First-principles data

formula	space group	case	theory	remark	result
ordered GaSe₀.₇₅S₀.₂₅	P3m1	Si_Ga (site 3 of 4), with 25% silicon	vdW-DF-cx	doubtful	net spin moment of the cell 0.125 μB; largest spin moment on one atom 0.024 μB
ordered Mg₀.₅Zn₀.₅O	R3̄m	V_Zn×, -3% biaxial strain in the (0001) plane (cubic {111}), 28-atom supercell	LDA (VWN)	doubtful: the moment doesn't fit the electron count, so bands are partly filled on this k-mesh	net spin moment of the cell 0.722 μB; largest spin moment on one atom 0.048 μB
HfSiC2	P3m1	P substituting for C (next to 1 Hf and 3 Si), 8.33% P	PBEsol	doubtful	net spin moment of the cell 0.360 μB; largest spin moment on one atom 0.045 μB
V₂InYO₈	I4̄	v_V× (site 1 of 2), supercell of 24 atoms	PBEsol	-	net spin moment of the cell 4.999 μB; largest spin moment on one atom 0.724 μB
Zn₂Ni₃O₈	P6₃mc	N_O (next to 3 Ni), 1 out of 16	r2SCAN	-	net spin moment of the cell 0.996 μB; largest spin moment on one atom 0.420 μB
LiNO₃ (lithium nitrate)	R3̄c	N_Li×, supercell of 40 atoms	PBEsol+D3	-	net spin moment of the cell 2 μB; largest spin moment on one atom 1.780 μB
rock-salt silver monochloride	-	Mn_Ag, 1 out of 16	PBE	doubtful: the moment doesn't fit the electron count, so bands are partly filled on this k-mesh	net spin moment of the cell 4.965 μB; largest spin moment on one atom 4.432 μB
Al₅GaP₆	Cm	V_P× (site 5 of 6), supercell of 36 atoms	LDA	doubtful	net spin moment of the cell 0.001 μB; largest spin moment on one atom 0.000 μB
TaScBa₂O₆	P4/mmm	N_O (next to 1 Ta), 1 out of 24	PBE	doubtful: the moment doesn't fit the electron count, so bands are partly filled on this k-mesh	net spin moment of the cell 0.789 μB; largest spin moment on one atom 0.308 μB
Zn₂MgO₃	P3m1	Au_Mg, +0.75% (0001) biaxial strain ({111} of the parent cubic lattice), 1 out of 4 replaced	PBE	-	net spin moment of the cell 1 μB; largest spin moment on one atom 0.356 μB
MgTaNbO6	P42nm	neutral Ta vacancy, 36-atom cell	PBE	doubtful: the moment doesn't fit the electron count, so bands are partly filled on this k-mesh	net spin moment of the cell 4.778 μB; largest spin moment on one atom 0.965 μB
AlIn₂As₃	P3m1	V_As× (next to 3 Al and 1 In), supercell of 24 atoms	HSE06	doubtful	net spin moment of the cell 0.500 μB; largest spin moment on one atom 0.032 μB
VTiHf₂O₈	Pm	neutral vanadium-on-Hf antisite (site 2 of 2), supercell of 24 atoms	r2SCAN	-	net spin moment of the cell 3 μB; largest spin moment on one atom 0.989 μB
ordered Zr₀.₂₅Ti₀.₇₅O₂	Pm	Tiᵢ×, supercell of 24 atoms	PBE	-	net spin moment of the cell 1.998 μB; largest spin moment on one atom 1.123 μB
ordered Ga₀.₂₅Al₀.₇₅As₀.₅Sb₀.₂₅P₀.₂₅	Pm	Ga_P×, supercell of 32 atoms	LDA	doubtful	net spin moment of the cell 0.069 μB
ordered MgS₀.₈Se₀.₂	I4̄m2	P_S (site 2 of 2), with 12.5% phosphorus	r2SCAN	doubtful	net spin moment of the cell 1 μB
NaLuS₂ (sodium lutetium sulfide)	R3̄m	As_S, 1 out of 14	r2SCAN	-	net spin moment of the cell 0.999 μB; largest spin moment on one atom 0.326 μB
YInO₃ (yttrium indate)	R32	V_In×, supercell of 30 atoms	WC	-	net spin moment of the cell 3 μB; largest spin moment on one atom 0.323 μB
PbGeC₂	P4̄m2	Hᵢ×, supercell of 32 atoms	PBE	-	net spin moment of the cell 0.905 μB; largest spin moment on one atom 0.227 μB
ordered GaTe₀.₇₅Se₀.₂₅	P3m1	Sb_Te (site 2 of 3), 1 out of 12	LDA	doubtful	net spin moment of the cell 0.000 μB; largest spin moment on one atom 0.000 μB
ordered Mg₀.₅Zn₀.₅Se	P3m1	Br_Se (next to 1 Mg and 3 Zn), biaxial ε∥ = -0.8% on (0001), doping level 1/18	PBEsol	doubtful	net spin moment of the cell 0.216 μB; largest spin moment on one atom 0.011 μB
demicheleite-(I) (BiSI)	Pnma	Se substituting for I, 1 in 8	rev-vdW-DF2	-	net spin moment of the cell 0.998 μB; largest spin moment on one atom 0.400 μB
graphite (carbon)	P6₃/mmc	Fᵢ×, supercell of 48 atoms	HSE06	doubtful	net spin moment of the cell 0.000 μB; largest spin moment on one atom 0.000 μB
MgSiN2	R3m	C substituting for N (3-fold site), 1 in 14	PBE	doubtful: the moment doesn't fit the electron count, so bands are partly filled on this k-mesh	net spin moment of the cell 0.778 μB; largest spin moment on one atom 0.084 μB